## 3C-silicon carbide [F-43m, No. 216], Y replacing C, defect charge +3, Y in a relaxed off-site position, scattering by free carriers excluded, 1e20 defects per cm³
PBEsol (partly with r²SCAN force constants) + T-matrix and Boltzmann transport results
remark: the same calculation in r2SCAN missed its lab check on dopants that give free carriers; the defect's scattering is probably a little low; from a small supercell, whose images affect the defect strongly
average phonon-defect scattering rate at 2 THz: 3.3 ns⁻¹
average phonon-defect scattering rate at 3 THz: 500 ns⁻¹
average phonon-defect scattering rate at 4 THz: 56 ns⁻¹
average phonon-defect scattering rate at 6 THz: 130 ns⁻¹
average phonon-defect scattering rate at 8 THz: 200 ns⁻¹
average phonon-defect scattering rate at 12 THz: 190 ns⁻¹

## the transition state of the gas-phase reaction Hf(MeCp)2(CH3)2 + cyclo[CH2SiH2CH2SiH2] → Hf(CH2SiH2CH2SiH2CH3)(MeCp)2(CH3), singlet path; second reactant: a molecular model of a carbosilane ring of two Si; surface modeled: a low-k organosilicate
ωB97X-D3(BJ) results
remark: another of the model's groups binds in the highest saddle, which may lie too low
Hf-C distance (breaking bond): 2.60 Å
Mayer bond index of the breaking Hf···C bond: 0.55
Si-C distance (breaking bond): 2.02 Å
Mayer bond index of the breaking Si···C bond: 0.74
r(Hf–C) for the bond being formed: 2.53 Å
Hf–C Mayer bond order (forming bond): 0.45

## monoclinic (P21/c) HfO2 with Be on 3.12% of the cation sites and compensating vacancies on 1.56% of the O sites, clamped to the polar phase's (001) plane at 0% biaxial strain, in its own lowest orientation, one quasi-random Hf31BeO63 cell
DFT (LDA) results
remark: not checked against measurements
shortest pseudocubic lattice parameter: 4.992 Å
intermediate pseudocubic lattice constant: 5.182 Å
pseudocubic long-axis length: 5.208 Å

## the reaction CH3C(CH)OH* → CH3C(CH)O* + H* on Si-terminated NiSi2(111)
r²SCAN+rVV10//rev-vdW-DF2 results
remark: not checked against measurements
Δ_rE for separately adsorbed species: -0.79 eV

## Ni adatom on Al-terminated D513 Ni2Al3(10-10), lowest-energy termination, no surface reconstruction
RPBE + transition-state theory with r²SCAN vibrations results
remark: the same calculation in r2SCAN missed its lab check on pure metals' adatoms; a lower form of the defect may exist
log10 of the defect diffusion coefficient along [010] in cm²/s at 300 °C: -9.2
log10 [δ_sD_s (cm³/s)] along [010], 100 °C, stoichiometric compound: -32.6
log10 [δ_sD_s (cm³/s)] along [010], 300 °C, stoichiometric compound: -24.3
log10 [δ_sD_s (cm³/s)] along [010], 400 °C, stoichiometric compound: -22.0

## the reaction Mo(CH2CHCH2)Cp(CO)2(g) + 6 O3(g) → Mo(s) + 10 CO2(g) + 5 H2(g)
optB88-vdW//rev-vdW-DF2 results
remark: this method missed its lab check, putting depositions too far uphill
electronic energy change of the reaction, ΔE: -44.61 eV
reaction Gibbs energy at 200 °C with all gaseous species at partial pressures of 1 bar: -49.88 eV
reaction Gibbs energy at 300 °C with all gaseous species at partial pressures of 1 bar: -50.86 eV
reaction Gibbs energy at 400 °C with all gaseous species at partial pressures of 1 bar: -51.84 eV

## amorphous 1:3:6 indium-gallium-zinc oxide, Ga atom (neighbours O at 1.92, 1.92, 1.94, 1.95 and 1.97 Å; nearest metal Ga at 2.84 Å; 4.21 Å from the defect) at an O vacancy (charge +1; the missing O was bonded to 1 Ga and 3 Zn; nearest metals Ga at 1.6 Å, Zn at 2.0 Å, Zn at 2.0 Å, Zn at 2.6 Å and Zn at 3.5 Å)
LAK on r²SCAN geometries results
remark: a learned potential made the glass; this form is never the stable one in HSE06
s contribution to the local spin moment in the PAW sphere: 0.002 electrons
α minus β p-electron population in the atom's PAW sphere: 0.003 electrons
n_d↑ − n_d↓ in the atom's PAW sphere: 0.002 electrons

## amorphous 10:1:1 indium-gallium-zinc oxide, O atom (bonded to 4 In; 3.21 Å from the defect) at an O vacancy (charge 0; the missing O was bonded to 3 In; nearest metals In at 1.9 Å, In at 2.0 Å, In at 2.3 Å, In at 3.5 Å and In at 3.8 Å)
LAK on r²SCAN geometries results
remark: such values missed their lab check; a learned potential made the glass; it may ionize in a larger cell
oxygen-17 quadrupolar coupling C_Q: 1.27 MHz

## monoclinic (P21/c) Hf0.5Zr0.5O2 with Al on 6.25% of the cation sites, Gd on 6.25% of the cation sites and compensating vacancies on 3.12% of the O sites, stress-free, one quasi-random Hf14Zr14Al2Gd2O62 cell
r²SCAN+rVV10 results
remark: a more distorted form of the stress-free monoclinic phase is lower
mean static dielectric constant at fixed strain: 18.4
minimum principal value of the static relative permittivity tensor at fixed strain: 15.8
ε_2^S (static, ε_1^S ≤ ε_2^S ≤ ε_3^S, principal values): 18.9
largest principal static ε_r at constant strain: 20.7

## pristine (010) facet of Pnma NiSi (smallest lattice constant b), adsorbed atomic S, surface concentration Γ = 0.89 nm⁻²
r²SCAN on r²SCAN+rVV10 geometries results
remark: the thin slab distorts; the surface is metastable, as it has a lower form; a bond of the surface opens
adsorbate-modified work function: 4.91 eV

## gas-phase ion-pair dissociation e⁻ + BCl(NH2) → B(NH2)⁺ + Cl⁻ + e⁻
ωB97M-V//ωB97X-D3(BJ) results
remark: not checked against measurements
thermodynamic energy threshold E_thr at 0 K: 9.07 eV

## Cu (111), bare, reaction RuO4 → RuO3* + O* at a full inhibitor layer of methanesulfonic acid (bound by MeSO3H → CH3SO3* + ½ H2; 5.4 per nm²), less one molecule per cell,, surface cell area 1.48 nm², p = 10 Pa
transition-state theory on optB88-vdW//r²SCAN+rVV10 results
remark: not checked against measurements; the inhibitors move aside, over an unknown barrier; the product can fall back, so it assumes a further step that takes 1 s; the reference layer relaxed to a lower form; with estimated vibrations
common logarithm of the net per-site reaction rate in s⁻¹ at 150 °C, competition from other reactions ignored: -11.9
common logarithm of the net per-site reaction rate in s⁻¹ at 250 °C, competition from other reactions ignored: -9.5
common logarithm of the net per-site reaction rate in s⁻¹ at 350 °C, competition from other reactions ignored: -9.1

## gaseous CH3Cl⁺, doublet, cation of: chloromethane
ωB97X-D3(BJ) results
max. Hirshfeld spin on any one H atom: 0.08
unpaired spin population on chlorine from Hirshfeld analysis: 0.79

## α-alumina, Sb replacing Al, charge +1, spin 1/2, about C3 symmetry, nucleus: O with 4 Al at 1.84 to 2.00 Å, 4.2 Å from the atom with the most spin, mean of 3 alike
DD-PBE0 on HSE06 geometries results
remark: this charge is never the stable one; the sign means little, as η is near 1
¹⁷O NQCC: 2.13 MHz

## polar orthorhombic (Pca21) HfO2 with Ca on 6.25% of the cation sites and compensating vacancies on 3.12% of the O sites, (001) film at +2% biaxial strain, one quasi-random Hf30Ca2O62 cell
r²SCAN+rVV10 results
theoretical density: 9.692 g/cc
ω_eff of the polar phonons: 281 cm⁻¹

## clean (100)-oriented tungsten surface, one impact of a neutral 8 eV He atom, incident along the normal, on a line that passes 1.86 Å from W at the top and 1.99 Å from W at the top, slab at 0 K
r²SCAN molecular dynamics results
remark: not checked against measurements; one trajectory, not a mean
number of target bonds broken and not re-formed: 0.00

## hafnon (hafnium silicate), O vacancy defect, N↑ − N↓ equivalent to 0 μB at q = +2 and 1 μB at q = +1
DD-r²SCAN results
remark: one charge is never the lowest (negative U); such values missed their lab check
relaxation energy in charge state +2, from the equilibrium geometry of charge state +1: 2.77 eV
relaxation energy in charge state +1, from the equilibrium geometry of charge state +2: 2.22 eV

## neutral Si atom interacting with a neutral Tc atom in vacuum, lowest-lying state found, taken as positive with the positive pole at Tc
scalar-relativistic r²SCAN results
μ at 1.8 Å separation: 1.49 D
μ at 2 Å separation: 1.97 D

## Ga-Zn-O in the amorphous phase (Ga:Zn at. ratio 1:5), Zn atom (with a share of the trapped electrons; neighbours O at 1.95, 1.98 and 2.37 Å; nearest metal Zn at 2.41 Å; 2.38 Å from the defect) at interstitial H (charge -1; as a hydroxyl; nearest metals Zn at 2.4 Å, Zn at 2.4 Å, Zn at 2.6 Å, Zn at 2.6 Å and Zn at 2.7 Å)
r²SCAN ΔSCF results
remark: not checked against measurements; a learned potential made the glass; metals trap two of the electrons, and in HSE06 such forms are almost never as stable as charge +1; includes a lasting rearrangement of the glass; without the cell's charged background, about 0.2 eV higher per unit of positive charge
Zn 2p core-level binding energy shift relative to the Zn average in the defect-free film: -0.09 eV

## oxygen vacancy (V_O) close to the interface between amorphous Al2O3 and amorphous InGa3Zn2O8, 5.0 Å from interface 2 in a-InGa3Zn2O8, coordinated by 2 Ga and 2 Zn
DFT-r2SCAN results
remark: one site in one model; shallow levels aren't counted; a lower structure may be missing
most stable charge state over the full E_F range of the a-InGa3Zn2O8 bandgap: 2 e

## vapor-phase elimination of atomic S from HCS to give CH
r²SCAN-D4//ωB97X-D3(BJ) results
remark: not checked against measurements
bond dissociation energy (BDE) at 0 K: 6.30 eV

## amorphous 2:1:2 indium-gallium-zinc oxide, O atom (neighbours In at 2.11 Å (which has 5 O), In at 2.18 Å (6 O), In at 2.18 Å (6 O), In at 2.46 Å (6 O)), quenched structure 2, no defects, broadening of 1 eV, energy axis shifted so the ZnO peak matches experiment
r²SCAN with a full core hole results
remark: such values missed their lab check; a learned potential made the glass
oxygen K-edge photoabsorption onset (defined by σ reaching 0.25 Mb): 531.57 eV
center of gravity of the O K-edge absorption from 528 to 548 eV: 538.02 eV
photon energy of the 1st of 2 absorption maxima at the oxygen K edge: 533.5 eV
O K-edge absorption peak energy (2nd of 2 peaks): 537.5 eV

## rutile TiO2 with 2 Sc_Ti and 1 V_O per 8-f.u. cell, epitaxial (001) film at -2% biaxial strain, lowest in energy of the configurations tested, Imm2, referred to ideal rutile axes, a ≤ b, mechanically clamped monodomain at 0 K
r²SCAN+rVV10 with PBEsol's Born charges and ε∞ results
remark: this method missed its lab check; undoped rutile TiO2 comes out much too soft
out-of-plane dielectric constant between fields of ±1 MV/cm: 41.7
induced out-of-plane polarisation at a field of 1 MV/cm: 3.61 μC cm⁻²
volumetric energy storage density (ESD) at 1 MV/cm applied across the film thickness: 1.80 J/cm³

## interface-adjacent H interstitial in the Al2O3/Al0.25Ga0.75N(0001) heterostructure, a-Al2O3 on Ga-face Al0.25Ga0.75N(0001), interface 1, 5.0 Å into the a-Al2O3, 1 O neighbours for q = +1, 2 Al for q = -1
DFT-HSE06 results
remark: one site in one model; its depth differs with its charge; this method missed its lab check; includes rebonding
mass-weighted displacement ΔQ between charge states +1 and -1: 8.3 amu^½ Å

## Ru (0001), bare, TaCl5 adsorbed, supercell area of 1.01 nm²
optB88-vdW//r²SCAN+rVV10 results
remark: not checked against measurements
E_ads of the molecule (negative = bound): -3.35 eV

## monoanion [TaF(OH)5]⁻ in water solution, octahedrally coordinated, singlet spin state
ωB97M-V/SMD//B3LYP-D4 with no outer waters results
IAO charge on Ta: 2.02 e
IAO atomic charge of the fluorine ligand: -0.60 e
mean IAO charge of the hydroxo ligands: -0.48 e
q_IAO(most positive H): 0.401 e

## [Ga(C2H2O2S)(H2O)4]⁺(aq), octahedral, singlet, ligand bound by 1 carboxyl O and 1 thiol S; ligand, in any protonation state: thioglycolate
B3LYP-D4/C-PCM with 12 explicit outer waters results
average Ga–O(carboxyl) bond length: 1.981 Å
mean bond length from Ga to the ligand's thiol S: 2.350 Å
average Ga–O distance to the coordinated water molecules: 2.034 Å
number of H-bonds donated to outer-shell waters: 8
count of accepted hydrogen bonds from outer-sphere water: 4

## reaction RuH2(PF3)4(g) + SiCl4(g) + H2(g) → RuSi(s) + 4 PF3(g) + 4 HCl(g)
RPBE//rev-vdW-DF2 results
remark: this method missed its lab check, putting depositions too far uphill
electronic energy change of the reaction, ΔE: 3.20 eV
reaction Gibbs energy at 200 °C with all gaseous species at partial pressures of 1 bar: -0.76 eV
reaction Gibbs energy at 300 °C with all gaseous species at partial pressures of 1 bar: -1.53 eV
reaction Gibbs energy at 400 °C with all gaseous species at partial pressures of 1 bar: -2.28 eV

## amorphous form of InGaZnO4, Ga atom (neighbours O at 1.81, 1.85 and 1.87 Å; nearest metal Ga at 3.10 Å; 1.8 Å from the defect) with the most spin in its sphere at an O vacancy (charge +1; the missing O was bonded to 1 In, 1 Ga and 2 Zn; nearest metals Ga at 1.8 Å, Zn at 2.1 Å, Zn at 2.1 Å, In at 2.7 Å and In at 3.2 Å)
DFT-r2SCAN results
remark: a learned potential made the glass; this form is never the stable one in HSE06
s contribution to the local spin moment in the PAW sphere: 0.063 electrons
α minus β p-electron population in the atom's PAW sphere: 0.077 electrons
n_d↑ − n_d↓ in the atom's PAW sphere: 0.012 electrons

## amorphous SiO2 bearing 4.1 OH groups per square nanometer, C atom (in CH2O; bonded to 2 H and O, and to O of the surface) of reacted HCHO (inserted into a surface Si-O bond), surface concentration Γ = 0.69 nm⁻²
r²SCAN ΔSCF on r²SCAN+rVV10 geometries results
remark: not checked against measurements; one small patch, and a learned potential made the glass; the surface is metastable, as it has a lower form; other products may be lower
chemical shift of the carbon 1s binding energy relative to carbon bound to 2 H and O in HCHO vapour: -0.25 eV
initial-state part of the C 1s shift (relative to C bonded to 2 H and O in gaseous HCHO): 1.41 eV
final-state (screening) part of the C 1s shift (relative to C bonded to 2 H and O in gaseous HCHO): -1.66 eV

## Ta(NH2)(HF) on N-terminated ε-TaN(10-11)
rev-vdW-DF2 results
remark: some starts fell apart, so it may be short-lived
adsorbate net charge from Bader charge analysis: 0.66 e
work function change upon adsorption at one adsorbate per 1.12 nm²: -0.32 eV
highest harmonic wavenumber of the adsorbate: 3439 cm⁻¹

## gas-phase dissociative electron attachment e⁻ + HfMeF2 → HfF2⁻ + CH3
r²SCAN-D4//ωB97X-D3(BJ) results
remark: not checked against measurements
thermodynamic energy threshold E_thr at 0 K: 2.25 eV